Within GGA-PBEsol, rutile-type TiO2 with 2 substitutional Al on the Ti sublattice and 1 vacancy on the O sublattice per 8-formula-unit cell (epitaxial (100) film at +1% biaxial strain, lowest in energy of the configurations tested, P1, referred to ideal rutile axes, mechanically clamped monodomain at 0 K) (remark: the same calculation in r2SCAN+rVV10 missed its lab check; r2SCAN+rVV10 missed a lab check of how strain shifts anatase's soft mode; undoped rutile TiO2 comes out much too soft) is found to have an induced OOP polarization at 1 MV/cm (dielectrically softer sense) of 2.49 μC/cm2 and a capacitive energy density at 1 MV/cm (E ⊥ film plane, softer bias direction) of 1.25 J/cm³.